Simulation summary

Formula, Space group, Functional, Result
Cr₂TaWO₈, "P2, No. 3", r²SCAN, density 7.76 g/cm³; cohesive energy 6.35 eV/atom; states at Fermi level 0.19 per eV per atom
WCr2MnB4, Imm2, GGA-PBE, bulk modulus 297 GPa
AgHg₂InTe₄, "I-4, No. 82", HSEsol, volume 33.4 Å³/atom
Na₂Ag₂F₉, "C2/m, No. 12", r²SCAN, density 4.35 g/cm³; energy above competing phases 64 meV/atom; cohesive energy 2.90 eV/atom
LaCoIrSi2, I-4m2, GGA-PBE, shear modulus 86.2 GPa; Young's modulus 213 GPa
Au₂MnGa, "P4/mmm, No. 123", r²SCAN, computed band gap 0.00 eV
Li2UPd2, I4/mmm, r²SCAN, energy of formation -0.34 eV/atom
Tb2SeS3, Cc, r²SCAN, volume 21.1 Å³/atom